Simulation summary

crystal  symmetry  case  theory  result
SmMoO4Cl  C2/m, monoclinic  -  r2SCAN+rVV10  formation energy -2.76 eV atom⁻¹
K2AsH  Cmcm  (111) surface  DFT-r2SCAN  γ_surf 0.16 J/m^2